First-principles data

H/Ge(001)-(2×1), reaction Si2H6(g) + H* → Si2H5* + H2(g) (exchange with a surface group; the molecule's Si atom gives one of its own H atoms to the leaving group, and takes the surface's) at a surface Sn atom next to Ge, 2.56 nm² cell by r2SCAN+rVV10 => d(Si–Sn) at the TS (bond formed) 3.88 angstrom, d(Si–H) at the TS (bond formed) 2.69 angstrom, TS distance between the two H atoms that become bonded 1.10 angstrom, R(Si-H) in the transition-state geometry, shorter of the two bonds broken 1.55 angstrom, transition-state interatomic distance of the Si–H bond broken in the reaction, larger of two values 1.64 angstrom, transition-state interatomic distance of the Sn–H bond broken in the reaction 1.73 angstrom